Computed values

We ran PBEsol on Rb₃RhO₄ in I4/mmm and found that its density of states within about 0.2 eV of the Fermi level is 0.544 states/eV per atom, its spin polarisation near the Fermi level is 98.91 % and its largest spin moment on one atom is 0.902 μB.
We ran HISS on Zr₆Ge₂N in P3̄1m (+2% (112̄0) biaxial strain, out-of-plane dimension fixed) and found that its density of states within about 0.2 eV of the Fermi level is 0.610 states/eV per atom, its energy relative to the unstrained cell is 13.26 meV/atom and its mean in-plane stress, positive in tension is 4.977 GPa.